Computed values

r2SCAN gives C14 TbOs2 a hyperbolic bandwidth of 0.00 eV and a mean imaginary part of the interband dielectric function from 800 to 2500 nm of 50.

r2SCAN gives Y3Ag3Zn2 [P-62m] a hyperbolic bandwidth of 0.00 eV and a mean imaginary part of the interband dielectric function from 800 to 2500 nm of 36.

r2SCAN gives Ti2Nb6Rh [C2/m] a hyperbolic bandwidth of 0.00 eV and a mean imaginary part of the interband dielectric function from 800 to 2500 nm of 66.

r2SCAN gives Sc3Mg2Cu3 [Immm] a hyperbolic bandwidth of 0.00 eV and a mean imaginary part of the interband dielectric function from 800 to 2500 nm of 27.